Computed values

With HSE06 ΔSCF on r2SCAN geometries, we obtain for Ba on Hf's site next to interstitial F in monoclinic HfO2 in P21/c (charge -1, on the O site with 3 Hf at 2.04 to 2.14 Å, atom: F with 3 Hf at 2.15 to 2.67 Å, 6 O at 2.26 to 2.75 Å and 1 Ba at 2.42 Å, part of the defect) (remark: such values missed their lab check, which had only other elements) a ΔEB(F 1s) relative to F_O (q = +1) of -1.22 eV. With r2SCAN ΔSCF on r2SCAN+rVV10 geometries, we obtain for an F atom (bonded to Ga of the surface) of the adsorbed product of the step WF6 → WF5* + F* on bare GaN(10-10) (coverage 1.01 per nm²) (remark: not checked against measurements; the product may have lower forms) an EB(F 1s) − EB(F 1s, F bonded to W in WF₆ gas) of -4.59 eV, an initial-state term of ΔEB(F 1s) relative to F attached to W in WF₆ gas of -3.33 eV and an electronic relaxation part of the fluorine 1s XPS shift, referenced to F attached to W in WF₆ vapour of -1.26 eV. Calculations on an F atom (bonded to Br; accepting 2 H bonds from O; one of 3 alike) of intact adsorbed BrF3 on hydroxylated α-Al2O3(0001), with 15.3 bridging OH per nm² (coverage 0.73 per nm²) with r2SCAN ΔSCF on r2SCAN+rVV10 geometries (remark: not checked against measurements; less sure, as electrons probably drifted into a level that the hole pulls down) yield a F 1s binding energy shift with respect to the mean F bonded to Br in the free BrF₃ molecule (3 atoms) of -3.40 eV and a final-state (screening) contribution to the F 1s binding-energy shift relative to F bonded to Br in gaseous BrF₃, averaged over 3 such atoms of -1.53 eV. With PBEsol ΔSCF on r2SCAN+rVV10 geometries, we obtain for an F atom (bonded to C, and to Zr of the surface) of intact adsorbed octafluorocyclobutane on hydroxylated monoclinic ZrO2(-111), with 4.5 bridging OH per nm² (coverage 0.75 per nm²) (remark: not checked against measurements) an EB(F 1s) − EB(F 1s, F bonded to C in C₄F₈ gas) of -0.88 eV. Calculations on the F-H pair (F_{O}–Hᵢ) in ZrSiO₄ in I4₁/amd, No. 141 (charge 0, atom: F with 1 Si at 2.12 Å, 2 Zr at 2.19 to 2.25 Å and 7 O at 2.37 to 2.74 Å, part of the defect) with r2SCAN ΔSCF (remark: such values missed their lab check, which had only other elements) yield a ΔEB(F 1s) relative to F_O (q = +1) of -3.14 eV, an initial-state term of ΔEB(F 1s) (reference: F on the O site, defect charge +1) of -2.56 eV and a final-state component of the F 1s CLS (vs. F_O with q = +1) of -0.58 eV. With RPBE ΔSCF on r2SCAN+rVV10 geometries, we obtain for an F atom (bonded to 3 Co of the surface; one of 2 alike) of the adsorbed product of the step WF5* → WF4* + F* (earlier: WF6 dissociates at its bond to F) on adsorbate-free Co (0001) facet (adsorbed at an areal density of 1.19/nm²) (remark: not checked against measurements; the product may have lower forms) a F 1s binding energy shift relative to F bonded to W in gas-phase WF₆ (work function of the adsorbate-free surface added) of -4.66 eV.